r2SCAN meta-GGA gives NiPdAg in P4/nmm a Fermi-level DOS projected onto Ni 3d orbitals (per eV per Ni atom) of 0.77, a Fermi-level DOS projected onto Pd 4d orbitals (per eV per Pd atom) of 0.36 and a Fermi-level DOS projected onto Ag 4d orbitals (per eV per Ag atom) of 0.049.